DFT results

Task: estimate the DFT (PBEsol) result for the band of the Si-O stretch of OH bonded to Si (one mode per cell) at the reacting site after the step O-HfCl3* + H2S → O-HfCl2(SH)* + HCl (earlier: HfCl4 binds at O-H and loses Cl as HCl) on hydroxylated (101) face of α-cristobalite SiO2 with 4.9 OH nm⁻² present as single silanols (cell covering 1.6 square nanometres) (remark: not checked against measurements; the product may have lower forms; rough, from few k-points).
Answer: infrared intensity per cell, sum of the two in-plane polarizations 170 km/mol